Computed values

When the reaction CH3C(CH)CH* → CH3CCH* + CH* on Si-terminated Mo3Si(110) is calculated with RPBE//rev-vdW-DF2, the forward barrier Ea,fwd, referenced to the adsorbed reactant is 1.26 eV.
We ran HSE06 on r2SCAN+rVV10 geometries on a stack of MoS2, MoS2 and WS2 (bottom to top) in AbA BaB CbC stacking (stacking listed bottom to top, anions in uppercase, layers strained to a common in-plane lattice constant) (remark: not checked against measurements) and found that its calculated energy band gap is 1.57 eV.
When Pd substitutional at the W site of freestanding single-layer 2H-WS2 is calculated with dielectric-dependent range-separated hybrid r2SCAN, the stable defect charge q (EF = midgap) is 0.00 e, the highest thermodynamically stable charge state is 1 e and the most negative stable charge state is -1 e.
We ran PBE0-D3(BJ)/SMD//B3LYP-D4 on the wet-etch step in which aqueous Cl⁻ breaks the Ge-O bond of Ge(OH)3-OSiH3 (cluster model for SiGe oxide) (associative pathway, 3 additional explicit waters, etchant concentration 1 mol/L) (remark: this method missed its lab check) and found that its Gibbs free energy of activation ΔG‡ at 25 °C for the greatest climb from the reactants or any previously reached minimum is 76.4 kJ mol⁻¹ and its log10 of the Eyring rate constant per bond (s⁻¹) at 25 °C and 1 M etchant is -0.6.
When the dissociation of adsorbed Al(CH3)2ClF into adsorbed Al(CH3)2F and Cl on the Al/Ir-terminated IrAl(110) surface is calculated with harmonic transition-state theory on optB88-vdW//rev-vdW-DF2 (remark: the same calculation in rev-vdW-DF2 missed its lab check on barriers; only an estimate, as no saddle converged), the lg(k_fwd/s⁻¹) at 200 °C is 7.1, the lg(k_fwd/s⁻¹) at 300 °C is 8.1, the lg(k_fwd/s⁻¹) at 400 °C is 8.8 and the log10(k_rev/s⁻¹) at 300 °C, per site at unit coverages is 3.4.
When an N atom (bonded to 3 Si at 1.73 to 1.74 Å; 2.7 Å into the amorphous SiO2 from the interface) in a stack of nitrided SiO2 on Si0.75Ge0.25(110) strained to Si is calculated with HSE (remark: one small model of the interface), the N IAO charge (ground state) is -1.14 e.
When the dissociation of adsorbed CH3O into adsorbed CH3 and O on Mo(110) is calculated with optB88-vdW//rev-vdW-DF2 (remark: not checked against measurements), the ΔrE for separately adsorbed species is -1.44 eV.
We ran ωB97X-D3(BJ) on the reaction of GeCl4 with SiHCl3 to form GeCl3SiCl3 and HCl in the gas phase and found that its first reactant's reacting Ge–Cl bond length is 2.11 Å, its first-reactant Mayer bond order for the Ge–Cl bond that undergoes reaction is 1.12, its first reactant's Hirshfeld charge on germanium is 0.42 e, its internuclear distance of the reacting H–Si bond in the second reactant is 1.47 Å and its MBO of the reacting H–Si bond in reactant 2 is 0.94.
When formation of rearranged GeCl2(OCH2CF3)⁺ from GeCl3(OCH2CF3)⁺ by Cl-atom loss in the gas phase is calculated with ωB97M-V//ωB97X-D3(BJ) (remark: not checked against measurements), the dissociation energy (T = 0 K) is 1.06 eV.
When the gas-phase F-loss channel [NbF3]⁺ → [NbF2]⁺ + F is calculated with ωB97M-V//ωB97X-D3(BJ) (remark: not checked against measurements), the dissociation energy (T = 0 K) is 5.32 eV.
When cubic zinc-blende GaN with 12.5% of the cations substituted by Ca and 12.5% by Ti (σ = 0, single SQS configuration, Ga36Ca6Ti6N48) is calculated with r2SCAN+rVV10, the average effective coordination number of N is 3.7 and the average length of bonds to N is 1.961 Å.
We ran HSE06+rVV10 on r2SCAN+rVV10 geometries on one V atom on free-standing pristine monolayer 1H-MoS2 (where it lands, in a periodic sheet of 81 atoms) and found that its HOMO level, with the atom-side vacuum level as zero is -4.73 eV and its lowest unoccupied level relative to vacuum on the atom side is -3.88 eV.
When the reaction CH3CH(CH3)N* → CH3C(CH3)N* + H* on Cu(111) is calculated with harmonic transition-state theory on r2SCAN+rVV10//rev-vdW-DF2 (remark: the same calculation in rev-vdW-DF2 missed its lab check on barriers), the lg(k_fwd/s⁻¹) at 200 °C is 5.4, the lg(k_fwd/s⁻¹) at 300 °C is 6.8, the lg(k_fwd/s⁻¹) at 400 °C is 7.8 and the log10(k_rev/s⁻¹) at 300 °C, per site at unit coverages is 3.0.
When the first intermediate in the aqueous cleavage of the Si-H bond of Si-H on the dimer of a nine-atom cage cut from Si(100) and capped with H (a cluster model of silicon) by OH⁻ (3 further explicit waters, etchant at 1 mol/L, associative path; at this point: adduct) is calculated with B3LYP-D4/C-PCM, the r(Si–H_leaving) is 1.498 Å, the Si-O bond length (entering group) is 1.851 Å and the ∠(new ligand–central atom–leaving group) is 91 deg.
When an unsupported 6-cation-layer (100) slab cleaved from ferroelectric o-HfO2 (Pca21) (polar axis c, 1×2 cell, bare, doped with 2 N for O and 1 O vacancy per 51 Å² cell, dopants in the second cation layer) is calculated with one-shot HSE06 on r2SCAN+rVV10 orbitals and geometries (remark: not checked against measurements), the nitrogen doping energy ΔE for film + NH3 → doped film + H2O is 2.834 eV per N.
When La_Al at the 180° domain wall parallel to (11-20) in hexagonal wurtzite AlN (inversion domain boundary of armchair type, q = 0, areal defect density 1/(107 Å²)) is calculated with PBEsol on r2SCAN+rVV10 geometries (remark: not checked against measurements), the abs(ΔE) between the two domains is 0.000 eV.